First-principles data

- Zr2CN (R-3m): PBE density of states within about 0.2 eV of the Fermi energy 0.259 states/eV per atom, mean magnitude of the group velocity on the Fermi surface 8.002 10⁵ m/s, ħω_p (directional average) 6.382 eV, in-plane Drude plasma frequency 6.444 eV, c-axis Drude plasma frequency 6.255 eV, ρ<sub>0λ</sub> averaged over transport directions 10.57 10⁻¹⁶ Ω m²
- Mn2Co4GaSn (R-3m): PBEsol density of states within about 0.2 eV of the Fermi energy 0.445 states/eV per atom, spin polarisation of the electronic states near the Fermi level 76.02 %, maximum spin magnetic moment on a single atom 2.783 μ_B
- V<sub>2</sub>CO<sub>2</sub>, sheet: PBE+SOC density of states within about 0.2 eV of the Fermi energy 0.329 states/eV per atom
- zeta′-Au<sub>5</sub>Sn, under biaxial strain of +0.75% in the (0001) plane: r2SCAN density of states within about 0.2 eV of the Fermi energy 0.273 states/eV per atom
- Hf2TiNb2N5 (Immm), +2.25% biaxial strain in the (010) plane: PBEsol density of states within about 0.2 eV of the Fermi energy 0.437 states/eV per atom, E<sub>strain</sub> 22.63 meV atom⁻¹, mean biaxial stress (tension positive) 14.34 GPa
- PdTe<sub>2</sub> (P-3m1, trigonal), at p = 6 GPa: revPBE density of states within about 0.2 eV of the Fermi energy 0.461 states/eV per atom, mean magnitude of the group velocity on the Fermi surface 7.095 10⁵ m/s
- Heusler Ni2MnGe (Fm-3m), at 3 GPa: PBEsol density of states within about 0.2 eV of the Fermi energy 0.658 states/eV per atom, mean magnitude of the group velocity on the Fermi surface 4.038 10⁵ m/s, spin polarisation of the electronic states near the Fermi level -25.98 %, maximum spin magnetic moment on a single atom 3.208 μ_B
- Ru<sub>2</sub>PtCoAl<sub>2</sub> (P4mm, tetragonal): PBE density of states within about 0.2 eV of the Fermi energy 0.755 states/eV per atom, spin polarisation of the electronic states near the Fermi level 18.89 %, maximum spin magnetic moment on a single atom 1.371 μ_B
- W<sub>2</sub>Ta (Fmmm, orthorhombic): PBEsol density of states within about 0.2 eV of the Fermi energy 0.439 states/eV per atom, mean magnitude of the group velocity on the Fermi surface 7.836 10⁵ m/s
- TaIrSi<sub>2</sub> (Pmc2<sub>1</sub>, orthorhombic): LDA+SOC density of states within about 0.2 eV of the Fermi energy 0.341 states/eV per atom
- TaNbAsP (Imm2, orthorhombic), under biaxial strain of -0.5% in the (100) plane: PBE (remark: doubtful: the k-mesh, or the interpolation on it, may be too coarse) density of states within about 0.2 eV of the Fermi energy 0.149 states/eV per atom
- VReSe<sub>4</sub> (P-6m2, hexagonal): LDA density of states within about 0.2 eV of the Fermi energy 0.946 states/eV per atom, maximum spin magnetic moment on a single atom 0.000 μ_B, spin polarisation of the electronic states near the Fermi level 7.70 %
- Ti<sub>3</sub>Nb<sub>2</sub>C<sub>2</sub>N<sub>3</sub> (R3m, rhombohedral), under biaxial strain of +1.5% in the (0001) plane: PBE density of states within about 0.2 eV of the Fermi energy 0.404 states/eV per atom, E<sub>strain</sub> 6.878 meV atom⁻¹, mean biaxial stress (tension positive) 7.321 GPa
- Ni<sub>4</sub>GeSi<sub>3</sub> (R3, rhombohedral), under biaxial strain of -3.6% in the (0001) plane: PBE density of states within about 0.2 eV of the Fermi energy 0.477 states/eV per atom, E<sub>strain</sub> 24.62 meV atom⁻¹, mean biaxial stress (tension positive) -8.633 GPa
- Cu<sub>2</sub>SSe (P-6m2, hexagonal): PBEsol density of states within about 0.2 eV of the Fermi energy 0.665 states/eV per atom, mean magnitude of the group velocity on the Fermi surface 4.773 10⁵ m/s, elastic modulus C<sub>11</sub> 146.2 GPa, elastic modulus C<sub>12</sub> 104.4 GPa, elastic modulus C<sub>13</sub> 95.67 GPa, elastic modulus C<sub>33</sub> 146.3 GPa
- BaAu<sub>2</sub> (P6/mmm, hexagonal): r2SCAN (remark: doubtful) density of states within about 0.2 eV of the Fermi energy 0.277 states/eV per atom, mean magnitude of the group velocity on the Fermi surface 7.588 10⁵ m/s